We ran ωB97M-V//ωB97X-D3(BJ) on gaseous NtBu (name: tert-butylnitrene) and found that its N 2p share of the extra electron's orbital in the relaxed anion is 83 %, its C 2p share of the extra electron's orbital in the relaxed anion is 7 % and its root-mean-square radius of the extra electron's orbital in the relaxed anion is 1.6 Å. When gaseous Ge(NMe2)3 (name: tris(dimethylamido)germanium) is calculated with ωB97M-V//ωB97X-D3(BJ), the N 2p share of the extra electron's orbital in the relaxed anion is 36 %, the Ge 4p share of the extra electron's orbital in the relaxed anion is 32 %, the Ge 4s share of the extra electron's orbital in the relaxed anion is 16 %, the H 1s share of the extra electron's orbital in the relaxed anion is 8 % and the root-mean-square radius of the extra electron's orbital in the relaxed anion is 2.1 Å. We ran ωB97M-V//ωB97X-D3(BJ) on gaseous ZnEt2(NCMe) (name: (acetonitrile)diethylzinc) (remark: the ion is at best metastable) and found that its N 2p share of the extra electron's orbital in the relaxed anion is 37 %, its C 2p share of the extra electron's orbital in the relaxed anion is 31 %, its C 2s share of the extra electron's orbital in the relaxed anion is 13 %, its H 1s share of the extra electron's orbital in the relaxed anion is 6 %, its share of the extra electron's orbital in the relaxed anion that lies outside the free atoms' occupied shells is 13 % and its root-mean-square radius of the extra electron's orbital in the relaxed anion is 1.9 Å. We ran ωB97M-V//ωB97X-D3(BJ) on gaseous N(OH) (name: hydroxonitrogen) (remark: more diffuse functions might bind the anion more; the ion is at best metastable) and found that its N 2p share of the extra electron's orbital in the relaxed anion is 90 %, its share of the extra electron's orbital in the relaxed anion that lies outside the free atoms' occupied shells is 4 % and its root-mean-square radius of the extra electron's orbital in the relaxed anion is 1.3 Å.